Calculated properties

At the r²SCAN level, Ba<sub>2</sub>Mg<sub>3</sub>AuSn<sub>4</sub> (space group P-4m2, no. 115) shows a CIE L* of 75, an a* of -2, a CIELAB yellow-blue coordinate b* of -8 and a chroma in the CIE L*a*b* colour space of 8.
According to r²SCAN, CuAuF<sub>5</sub> (space group P-1, no. 2) has a second-order elastic constant C<sub>11</sub> of 166 GPa, a second-order elastic constant C<sub>12</sub> of 23.8 GPa, a second-order elastic constant C<sub>13</sub> of 28.4 GPa, a second-order elastic constant C<sub>22</sub> of 37.8 GPa, a second-order elastic constant C<sub>23</sub> of 33.3 GPa and a second-order elastic constant C<sub>33</sub> of 73.0 GPa.
At the r²SCAN+U level, BaNdMn2O5 (space group P4/mmm) shows a mean net atomic charge of Ba from Bader analysis of 1.57 e, a mean net atomic charge of Nd from Bader analysis of 2.19 e, a mean net atomic charge of Mn from Bader analysis of 1.57 e and a mean net atomic charge of O from Bader analysis of -1.38 e.
At the r²SCAN level, Sr<sub>3</sub>Pt<sub>8</sub>Au (space group R3m, no. 160) shows a width of the hyperbolic region of 0.00 eV and an interband ε<sub>2</sub> averaged over 800–2500 nm of 34.
According to r²SCAN, Sr<sub>2</sub>LuRhO<sub>6</sub> (space group P2<sub>1</sub>/c, no. 14) has a calculated band gap E<sub>g</sub> of 0.0 eV.
According to r²SCAN, Ra<sub>3</sub>Y<sub>2</sub>O<sub>5</sub>Cl<sub>2</sub> (space group I4/mmm, no. 139) has an EFG V<sub>zz</sub> (Y) of 11.8 ×10²¹ V/m², an EFG asymmetry (Y) of 0.00, an EFG V<sub>zz</sub> (Cl) of 1.36 ×10²¹ V/m², an EFG asymmetry (Cl) of 0.00, a size of the Cl NMR quadrupolar coupling C<sub>Q</sub> of 2.69 MHz and a highest NQR transition frequency for Cl of 1.34 MHz.
According to r²SCAN, Ba4CaZr5O15 (space group P4/m) has an ab-plane effective electron mass of 0.56 m_e and a m<sub>e</sub>*[001] of 0.58 m_e.
According to r²SCAN, Y<sub>4</sub>FeAg (space group C2/c, no. 15) has a D(E<sub>F</sub>) of 0.93 per eV per atom.